## trigonal NbTaMgBa3O9 in P3m1, Nb(i)^{0}, 30-atom cell, from the pure elements
MACE-MPA-0 (machine-learned potential) results
remark: doubtful
formation enthalpy: 6.4 eV

## trigonal MoTa4Si3C8 in P3m1, V(C)^{0} (site 4 of 8), 48-atom cell, from the pure elements
r2SCAN+SOC results
formation enthalpy: 1.0 eV

## monoclinic MnKF2Cl2 in C2/m, V(K)^{0}, 24-atom cell, from the pure elements
vdW-DF-C09 results
remark: not the ground state; doubtful: it includes the strain energy of another functional's geometry
formation enthalpy: 5.3 eV

## orthorhombic AgAu5 in Amm2, H(i)^{0}, 36-atom cell, Ag-rich
PBEsol results
formation enthalpy: 0.6 eV

## orthorhombic MoZr2Si6 in C222, Mo(Si)^{0} (next to 1 Mo, 5 Si and 4 Zr), 36-atom cell, from the pure elements
PET-MAD-S 1.6 (machine-learned potential) results
formation enthalpy: 1.8 eV

## rhombohedral Al3MoSc2 in R-3m, V(Sc)^{0}, 24-atom cell, from the pure elements
r2SCAN results
formation enthalpy: 3.3 eV

## tetragonal Ga2Cu2NiPdZr2 in P-4m2, V(Zr)^{0}, 32-atom cell, from the pure elements
MS-PBEl results
remark: doubtful: it includes the strain energy of another functional's geometry
formation enthalpy: 0.8 eV

## monoclinic Ga6P3As2Sb in Cm, V(Ga)^{0} (site 5 of 6), 36-atom cell, from the pure elements
r2SCAN results
remark: doubtful
formation enthalpy: 3.3 eV

## trigonal Al6Cu2CoIr in P3m1, Cu(Co)^{0}, 40-atom cell, from the pure elements
HSE06 results
remark: doubtful: it includes the strain energy of another functional's geometry
formation enthalpy: 0.1 eV

## PdSeO3, V(Pd)^{0} in a sheet, 40-atom cell, from the pure elements
r2SCAN results
formation enthalpy: 2.5 eV

## monoclinic GaIn3N2As2 in Cm, In(Ga)^{0}, 48-atom cell, from the pure elements
PBEsol results
formation enthalpy: 0.6 eV

## tetragonal Y2O2BrI in P4mm, I(Br)^{0}, 48-atom cell, from the pure elements
LDA results
remark: doubtful: it includes the strain energy of another functional's geometry
formation enthalpy: 0.4 eV

## monoclinic Al3Ga3P4As2 in Cm, V(Al)^{0} (next to 3 As and 1 P), 36-atom cell, from the pure elements
revTPSS results
remark: doubtful: it includes the strain energy of another functional's geometry
formation enthalpy: 3.9 eV

## Ga4Al3N5P2 in Cm, neutral Ga vacancy (site 2 of 4), 28-atom cell, from the pure elements
PET-OMat-S (machine-learned potential) results
formation enthalpy: 5.4 eV

## LaIrCoP2 in I-4m2, neutral C interstitial, 25-atom cell, from the pure elements
r2SCAN+SOC results
remark: doubtful: it includes the strain energy of another functional's geometry
formation enthalpy: 0.4 eV

## monoclinic InScY2N4 in C2/m, V(Y)^{0} (site 1 of 2), 32-atom cell, from the pure elements
PBEsol results
remark: doubtful
formation enthalpy: 9.2 eV